Simulation summary

HSE06 on r2SCAN geometries gives a Zn atom (bonded to 4 O at 1.93 to 2.11 Å) in amorphous oxide of Ga and Zn in the atomic ratio 2:1 (quenched, defect-free, sample ID 3) (remark: such values missed their lab check; a learned potential made the glass) a ⁶⁷Zn quadrupole coupling constant (C_Q) of 49.4 MHz.
HSE06 on r2SCAN geometries gives a Zn atom (bonded to 4 O; to 5 O without the defect; 3.76 Å from the defect) at interstitial H (charge -1; as H on metal; nearest metals Ga at 1.5 Å, Zn at 2.1 Å, Ga at 2.7 Å, Zn at 2.9 Å and Ga at 3.1 Å) in amorphous Ga-Zn oxide (Ga:Zn = 1:1) (remark: such values missed their lab check; a learned potential made the glass; usually not the lowest form at this charge; includes a lasting rearrangement of the glass) a ⁶⁷Zn quadrupole coupling constant (C_Q) of 43.8 MHz.
HSE06 on r2SCAN geometries gives a Zn atom (bonded to 4 O; 3.10 Å from the defect) at interstitial H (charge -1; as H on metal; nearest metals In at 1.8 Å, Zn at 2.6 Å, In at 3.1 Å, Zn at 3.1 Å and Zn at 3.1 Å) in amorphous oxide of In and Zn in the atomic ratio 1:1 (remark: such values missed their lab check; a learned potential made the glass; usually not the lowest form at this charge) a ⁶⁷Zn quadrupole coupling constant (C_Q) of -30.8 MHz.
LAK on r2SCAN geometries gives a Zn atom (bonded to 4 O; 3.09 Å from the defect) at interstitial H (charge +1; as a hydroxyl; nearest metals Zn at 2.5 Å, Zn at 2.5 Å, Zn at 2.5 Å, Zn at 2.8 Å and Zn at 2.8 Å) in amorphous oxide of Ga and Zn in the atomic ratio 1:2 (remark: such values missed their lab check; a learned potential made the glass; the sign means little, as η is near 1) a ⁶⁷Zn quadrupole coupling constant (C_Q) of 28.7 MHz.
DFT-r2SCAN predicts that a Zn atom (bonded to 4 O; 3.59 Å from the defect) at interstitial H (charge -1; as H on metal; nearest metals Zn at 1.7 Å, Zn at 1.7 Å, Zn at 2.2 Å, Zn at 2.8 Å and Zn at 3.4 Å) in amorphous oxide of Ga and Zn in the atomic ratio 1:5 (remark: such values missed their lab check; a learned potential made the glass; usually not the lowest form at this charge; the sign means little, as η is near 1) has a ⁶⁷Zn quadrupole coupling constant (C_Q) of -7.2 MHz and an asymmetry η_Q of the quadrupole coupling tensor of 0.94.
LAK on r2SCAN geometries gives a Zn atom (bonded to 4 O and 1 H; to 5 O without the defect; 2.04 Å from the defect) at an O vacancy holding one H (charge +1; as H on metal; the missing O was bonded to 1 In and 3 Zn; nearest metals Zn at 1.7 Å, Zn at 2.2 Å, In at 2.2 Å, Zn at 2.5 Å and Zn at 3.2 Å) in amorphous oxide of In and Zn in the atomic ratio 1:3 (remark: such values missed their lab check; a learned potential made the glass) a ⁶⁷Zn quadrupole coupling constant (C_Q) of -9.5 MHz.
DFT-r2SCAN predicts that a Zn atom (neighbours O at 1.96, 2.04, 2.04 and 2.50 Å; H at 1.68 Å; nearest metal Zn at 2.94 Å; 1.68 Å from the defect) at an O vacancy holding two H (charge 0; as two H on metals; the missing O was bonded to 2 In and 2 Zn; nearest metals In at 2.0 Å, Zn at 2.1 Å, Zn at 2.2 Å, In at 2.9 Å and Ga at 3.1 Å) in a-In–Ga–Zn–O with cation ratio In:Ga:Zn = 1:1:4 (remark: such values missed their lab check; a learned potential made the glass) has a ⁶⁷Zn quadrupole coupling constant (C_Q) of -14.2 MHz and an asymmetry η_Q of the quadrupole coupling tensor of 0.31.
HSE06 on r2SCAN geometries predicts that a Zn atom (bonded to 4 O at 1.95 to 2.07 Å) (the lower in coupling of 2 such) in amorphous oxide of In and Zn in the atomic ratio 1:2 (quenched, defect-free, sample ID 6) (remark: such values missed their lab check; a learned potential made the glass; the sign means little, as η is near 1) has a ⁶⁷Zn quadrupole coupling constant (C_Q) of -16.6 MHz.